Simulation summary

NH3* → NH2* + H* on Ru(0001) at a precoverage of 1.3 COD per nm², 1.59 nm² cell, cod: 1,5-cyclooctadiene by harmonic transition-state theory on r²SCAN+rVV10//rev-vdW-DF2 (remark: the same calculation in rev-vdW-DF2 missed its lab check on clean surfaces' barriers; any barrier to entering the layer is left out) → log10(s_r) at 300 °C, with s_r the reactive sticking coefficient without blocking by the layer -3.4
a bilayer of GaSe-type GaInS2 (S-Ga-In-S from the bottom) on GaSe-type GaInS2 (S-In-Ga-S from the bottom) in AbbA CbbC stacking, sites lettered from the bottom, anions in capitals by r²SCAN+rVV10 (remark: not checked against measurements) → energy relative to AbbA BaaB stacking 1.51 meV per unit cell, interlayer separation measured between the facing planes of atoms 3.091 angstrom, frequency of the shearing vibration between rigid layers 16.4 cm^-1, rigid-layer breathing mode frequency 26.7 cm^-1
fluorinated monoclinic HfO2(001), with 7.6 bridging F per nm², recoil ejection of F from the surface, kick 50° from the outward normal at a random open azimuth to the F atom, which has 2 F-Hf bonds to the surface and is outermost, 1.06 nm² cell at 0 K, one trajectory after a recoil of 13.85 eV by r²SCAN molecular dynamics → displacement of F along the outward surface normal after 6.95 fs 0.51 angstrom, displacement of F along the outward surface normal after 14.51 fs 1.01 angstrom, displacement of F along the outward surface normal after 22.83 fs 1.50 angstrom, displacement of F along the outward surface normal after 32.76 fs 2.04 angstrom, displacement of F along the outward surface normal after 43.23 fs 2.55 angstrom, displacement of F along the outward surface normal after 54.14 fs 3.03 angstrom
the gas-phase dissociative electron attachment e⁻ + Pt(vtms)(CO)2 → Pt(vtms)(CO)⁻ + CO, vtms: vinyltrimethylsilane by ωB97M-V//ωB97X-D3(BJ) (remark: not checked against measurements) → thermochemical threshold at 0 K 0.42 eV
CW in P-6m2, Au solute, rich limits from the elemental reference phases or the onset of spontaneous vacancy formation, neglecting secondary compound phases by DFT (r2SCAN) (remark: this method missed its lab check) → equilibrium activation energy for diffusion by the W vacancy mechanism, relative to its most stable site (W-rich limit) 9.58 eV, Q (V_W mechanism, equilibrium, C-rich, from the most stable site) 9.12 eV
decomposition of adsorbed SiH3Cl to adsorbed SiH2Cl and adsorbed H on silicon-terminated Mo3Si(110) with 8.9 preadsorbed silicon atoms per square nanometer, lateral cell area: 1.35 nm² by r²SCAN+rVV10//rev-vdW-DF2 (remark: not checked against measurements) → reaction energy E_rxn, non-interacting separate adsorbates -1.09 eV
NTi(112) in Fm-3m, unreconstructed stepped surface off Ti-terminated (111), next-to-lowest-energy edge termination in PBEsol with chemical potentials midway between the pure-element limits, lowest-CN atom Ti with 3 neighbours, 0.33 extra N atoms per step period beyond the bulk and terrace stoichiometry by RPBE on rescaled PBEsol geometries (remark: not checked against measurements) → WF 3.75 eV [measured: NTi (Fm-3m): work function = 3.74 eV]
quartz (O2Si) in P3_221, (Ga_{Si} + Sn_{Si}) complex, charge 0, spin 1/2, about C1 symmetry, nucleus: Sn with 4 O at 1.89 to 2.00 Å, part of the defect, 2.0 Å from the atom with the most spin by DD-PBE0 on HSE06 geometries → integrated spin magnetization in the atom's Voronoi volume -0.007 electrons
silicon (100) surface, initially bare with p(2×2) buckled dimers, with 10.2 × 10¹⁴ S atoms/cm² adsorbed, reaction 1/2 S2(g) → S(surface), A = 1.18 nm² per surface cell by r²SCAN+rVV10 (remark: this method missed its lab check on metals; a rebuilt layer, which a real surface needn't reach) → coverage-averaged reaction energy, 0 → this coverage -2.29 eV, mean energy of reaction for raising the coverage from 6.8 per nm² to this value -1.86 eV
MgO, S_{O} center, charge +3, spin 1/2, about C1 symmetry, nucleus: S with 1 O at 1.69 Å and 6 Mg at 2.20 to 2.74 Å, part of the defect and with the most spin by r²SCAN on HSE06 geometries (remark: this charge is never the stable one; the sign means little, as η is near 1) → ³³S nuclear quadrupole coupling constant -50.9 MHz
zincblende AsB, S_{i} center, most stable configuration on the diffusion path by hybrid DFT (HSE06) (remark: not checked against measurements) → minimum principal component of the elastic dipole tensor for q = 0 (positive = expansive) 7.1 eV, intermediate principal elastic dipole component, charge 0 (sign convention: positive = expansive) 11.0 eV, P_1 in the 0 charge state (elastic dipole principal values ordered P_1 ≥ P_2 ≥ P_3, positive for dilatation of the crystal) 42.2 eV
H-transfer step from adsorbed CHCHCCH to the Rh(100) surface, CHCHCCH* → CHCCHC* + H* by harmonic transition-state theory on r²SCAN+rVV10//rev-vdW-DF2 (remark: the same calculation in rev-vdW-DF2 missed its lab check on barriers) → log10 k_fwd (s⁻¹) at 200 °C 7.2, log10 k_fwd (s⁻¹) at 300 °C 8.3, log10 k_fwd (s⁻¹) at 400 °C 9.1, log10 of the reverse reaction rate per site in s⁻¹ at unit coverages and 300 °C 7.0
bixbyite In2O3 in Ia-3, Se on O's site, net spin 0 μB at charge +6 and 1 μB at charge +5 by DD-r²SCAN (remark: it has rearranged away from the named sites; one charge is never the lowest (negative U); an unsure charge correction; from an extrapolated curve; such values missed their lab check) → Franck–Condon shift d_FC in charge state +5, from the geometry of charge state +6 2.25 eV
CH2 on the (110) surface of molybdenum precovered with 1.8 CH2CHCHCH2 species per nm², lateral cell area: 1.12 nm² by rev-vdW-DF2 (remark: the layer has a lower arrangement that the search missed) → nearest surface Mo distance from adsorbate C 2.21 angstrom, nearest surface Mo distance from adsorbate H 2.00 angstrom, maximum C–H bond distance in the adsorbate 1.16 angstrom
cubic SrTiO3 (Pm-3m) with Ce on 12.5% of the Ti sites (2.1×10²¹ cm⁻³), periodic array of neutral dopants, at the undoped r2SCAN lattice, no spin-orbit coupling by DFT (r2SCAN) (remark: not checked against measurements; forms that distort the whole host were lower) → doping-induced valence band edge shift (aligned at the host cores) -0.096 eV, Bloch character retained by the valence band edge 98 %, percentage contribution of cerium to the valence band maximum (VBM) 0.0 %, doping-induced conduction band edge shift (aligned at the host cores) 0.068 eV, unfolded spectral weight of the conduction band minimum 64 %, Ce character at the bottom of the conduction band 0.2 %
amorphous GeSe2, one NH3 molecule, at one cell's bottleneck, in a ring of 10 Ge and 10 Se atoms, centred 2.37 Å from the nearest atom of the undisturbed glass, closest contact N to Se 2.65 Å, at the transition state by r²SCAN+rVV10 (remark: a learned potential made the glass; the top is approximate, as no saddle converged) → 7th highest harmonic vibrational wavenumber of the guest in the rigid glass 440 cm^-1, 8th highest harmonic vibrational wavenumber of the guest in the rigid glass 300 cm^-1, 9th highest harmonic vibrational wavenumber of the guest in the rigid glass 250 cm^-1, 10th highest harmonic vibrational wavenumber of the guest in the rigid glass 170 cm^-1, 11th highest harmonic vibrational wavenumber of the guest in the rigid glass 150 cm^-1